First-principles data

α-cristobalite SiO2(101) with 4.9 single silanols per nm², etch step (*O)2(*S)SiF + HF(g) + NH3(g) → (*O)(*S)SiF2 + *OH + NH3(g) (HF breaking the Si-O back bond, with NH3 as the proton's relay; S in place of one of the site's O neighbours), 1.63 nm² cell by ωB97M-V//r²SCAN+rVV10 with a CCSD(T) cluster correction (remark: not checked against measurements; a better way to the gas may need less; the product is barely a minimum) → desorption energy of the gaseous reaction product 0.47 eV